DFT results

1. TiN (space group Fm-3m), uniaxial strain ⊥ (111), zero transverse strain: DFT (r2SCAN) (remark: not checked against measurements; approximate; only a few wavevectors were tested) soft-phonon-limited theoretical strength (true stress) 51.8 GPa, tensile ε_eng at instability onset 12.0 %
2. GaN (space group P63mc), wurtzite structure, in biaxial tension in (11-20), equal strains in the plane, free along its normal: DFT (r2SCAN) (remark: not checked against measurements; approximate; only a few wavevectors were tested) critical true stress σc (elastic instability occurs first) 33.7 GPa, equibiaxial engineering strain at the onset of instability 12.9 %
3. C (space group Fd-3m), uniaxial strain ⊥ (100), zero transverse strain: DFT (r2SCAN) (remark: not checked against measurements; approximate; only a few wavevectors were tested) critical true stress σc (elastic instability occurs first) 222.6 GPa, tensile ε_eng at instability onset 31.7 %
4. Ir (space group Fm-3m), [100] tensile test at a constant confining pressure of 4 GPa, other stresses relaxed, stress and strain measured from the hydrostatically compressed state: DFT (r2SCAN) (remark: not checked against measurements; approximate; only a few wavevectors were tested) soft-phonon-limited theoretical strength (true stress) 43.3 GPa, tensile ε_eng at instability onset 11.1 %
5. Rh (space group Fm-3m), stretched equally in all directions within (111), thickness unconstrained: DFT (r2SCAN) (remark: not checked against measurements; run without spin, though a magnetic state lies lower at the highest stress; approximate; only a few wavevectors were tested) soft-phonon-limited theoretical strength (true stress) 29.6 GPa, equibiaxial engineering strain at the onset of instability 8.4 %
6. Ta (space group Im-3m), under a constant hydrostatic pressure of 8 GPa, in tension along [111], other stresses relaxed, stress and strain counted from the hydrostatic state: DFT (r2SCAN) (remark: not checked against measurements; approximate; only a few wavevectors were tested) soft-phonon-limited theoretical strength (true stress) 25.4 GPa, tensile ε_eng at instability onset 20.3 %
7. MgO (space group Fm-3m), under uniaxial tension along [111], all other stress components relaxed: DFT (r2SCAN) (remark: not checked against measurements; approximate; only a few wavevectors were tested) critical true stress σc (elastic instability occurs first) 52.2 GPa, tensile ε_eng at instability onset 16.7 %
8. CaF2 (space group Fm-3m), fluorite, sheared on the (001) plane in the [110] direction, all other stresses relaxed to zero: DFT (r2SCAN) (remark: not checked against measurements; approximate; only a few wavevectors were tested) soft-phonon-limited theoretical strength (true stress) 5.37 GPa, engineering shear strain at the onset of instability 17.6 %
9. PtAl2 (space group Fm-3m), fluorite-type structure, in shear on (001) along [100], other stresses relaxed: DFT (r2SCAN) (remark: not checked against measurements; approximate; only a few wavevectors were tested) soft-phonon-limited theoretical strength (true stress) 3.29 GPa, engineering shear strain at the onset of instability 8.8 %
10. CoSi2 (space group Fm-3m), fluorite-type structure, under a constant hydrostatic pressure of 8 GPa, in shear on (001) along [110], other stresses relaxed, stress and strain counted from the hydrostatic state: DFT (r2SCAN) (remark: not checked against measurements; approximate; only a few wavevectors were tested) soft-phonon-limited theoretical strength (true stress) 10.2 GPa, engineering shear strain at the onset of instability 10.5 %
11. WSi2 (space group I4/mmm), C11b crystal, compressed along [100], cell otherwise free to relax: DFT (r2SCAN) (remark: not checked against measurements; approximate; only a few wavevectors were tested) soft-phonon-limited theoretical strength (true stress) 45.3 GPa, nominal compressive strain at the onset of instability 10.1 %
12. GaAs (space group F-43m), under [111] uniaxial compressive stress: DFT (r2SCAN) (remark: not checked against measurements; approximate; only a few wavevectors were tested) critical true stress σc (elastic instability occurs first) 24.9 GPa, nominal compressive strain at the onset of instability 19.9 %